Compound & Space group & Case & Method & Remark & Result \\
\hline
HfFeP & Pnma & carbon at the phosphorus position (C_P), substituted fraction x = 1/8 & r²SCAN & - & unit-cell parameter a 6.154 angstrom; lattice constant b 3.676 angstrom; lattice constant c 6.967 angstrom; ⟨d_NN⟩ (dopant site, 9-fold coordination) 2.398 angstrom; per-atom volume change ΔV/V_0 -2.126 % \\
AgZnPO4 & I-4 & silicon at the phosphorus position (Si_P), substituted fraction x = 1/5 & r2SCAN+rVV10 & - & theoretical maximum gap around the Fermi energy 2.179 eV; theoretical occupied-unoccupied gap 0.000 eV \\
LaAgInGa & F-43m & cadmium at the indium position (Cd_In), 6.25% Cd doping & r²SCAN & - & unit-cell parameter a 7.180 angstrom; per-atom volume change ΔV/V_0 -0.310 % \\
HfSnO4 & I-4m2 & neutral oxygen-site vacancy (V_O) (next to 1 Hf and 2 Sn), 30-atom simulation cell & HSE & - & theoretical maximum gap around the Fermi energy 2.742 eV; theoretical occupied-unoccupied gap 2.742 eV \\
W7Mo5 (100) & C2/m & 6.7 Å thick layer & r²SCAN & - & surface formation energy 3.38 J/m2 \\
TaVMn2Ir2Al2 & P-4m2 & neutral iridium antisite on the vanadium site (Ir_V), 32-atom simulation cell & GGA-PBEsol & - & average DOS within approximately ±0.4 eV of the Fermi level 0.362 states/eV per atom \\
InAl2P3 & P3m1 & germanium at the aluminum position (Ge_Al) (site 4 of 4), substituted fraction x = 1/16 & PBEsol+D3(BJ) & doubtful: the moment doesn't fit the electron count, so bands are partly filled on this k-mesh & net spin magnetisation per cell 0.555 Bohr magnetons; maximum local spin moment 0.099 Bohr magnetons \\
MnFe2Ni3 & P4/nmm & - & GGA-PBEsol & - & net magnetic moment μ 1.40 Bohr magnetons per atom \\
Hg3STe2 (100) & Imm2 & 11.2 Å thick layer & r²SCAN & - & CBM depth below vacuum 4.57 eV \\
MgZn7O8 & R3m & copper at the zinc position (Cu_Zn) (site 1 of 7), substituted fraction x = 1/21 & r²SCAN & - & net spin magnetisation per cell 1 Bohr magnetons; maximum local spin moment 0.659 Bohr magnetons \\
Y4InSnC2 & P-6m2 & - & r²SCAN & - & atomic volume 22.8 A^3/atom \\
NbPt12Zn3 & P4/mmm & aluminum at the platinum position (Al_Pt) (site 1 of 5), substituted fraction x = 1/24 & N12 & - & average DOS within approximately ±0.4 eV of the Fermi level 0.673 states/eV per atom \\
TaRu2Ge & - & slab cut parallel to the (100) plane, ~8 Å thick, indexed on the ordered crystal's axes, outermost Ru replaced by Fe & HSE & - & net magnetic moment μ 0.54 Bohr magnetons per atom \\
CaO2 (100) & Pna2_1 & 14.0 Å thick layer & HSE & - & average nearest-neighbor distance 1.757 angstrom; film thickness measured between the outermost atomic centers 12.32 angstrom; minimum interatomic distance 1.452 angstrom \\
YZrN2 (110) & P4/mmm & 9.4 Å thick layer & GGA-PBEsol & doubtful & work function 2.00 eV \\
Mo6IrCu & Pm-3 & neutral iridium-site vacancy (V_Ir), 32-atom simulation cell & HSE & - & average DOS within approximately ±0.4 eV of the Fermi level 0.752 states/eV per atom \\